DFT results

* SrCo2As2 (I4/mmm): DFT (PBEsol) volume 18 Å³ per atom
* ordered CoGe0.25Si0.75 (R3), at 4.5 GPa: DFT (PBE) lattice constant a 6.278 Å, lattice constant c 7.749 Å, density 7.395 g/cm³, mean distance to the nearest neighbour 2.321 Å, shortest distance from Si to its first shell of neighbours 2.309 Å, longest distance from Si to its first shell of neighbours 2.780 Å
* germanium(IV) nitride (I-43d): DFT (PBEsol) energy relative to the P31c structure 50.87 meV/atom
* HfPtS4 (P2/m): rev-vdW-DF2 volume 20 Å³ per atom
* Ta3WSi2 (C2): optB88-vdW density of states within about 0.4 eV of the Fermi level 0.650 states/eV per atom
* CrB-type YbSi: DFT (PBEsol) volume 21 Å³ per atom
* SnGe2O6 (C2): DFT (PBEsol) electron effective mass 0.38 electron masses
* ThRu3Si2 (P6/mmm), +1% biaxial strain in the (11-20) plane: DFT (PBEsol) density of states within about 0.2 eV of the Fermi level 0.678 states/eV per atom, energy relative to the unstrained cell 3.919 meV/atom, mean in-plane stress, positive in tension 3.637 GPa